Computed values

- tetragonal Sr3HfTiO7 [I4mm], -2% biaxial strain in the (110) plane: r²SCAN electron effective mass 0.71 m_e
- cubic PdAuAgIn [F-43m], -0.75% biaxial strain in the (111) plane: MACE-MPA-0 (machine-learned potential) volume 17.9 Å³/atom
- orthorhombic Hf3NbSi8 [C222]: r²SCAN+rVV10 density of states within about 0.4 eV of the Fermi level 0.227 states/eV per atom
- orthorhombic Sr2ZnS3 [Pnma], -2.4% biaxial strain in the (001) plane: GGA-PBE electron effective mass 0.47 m_e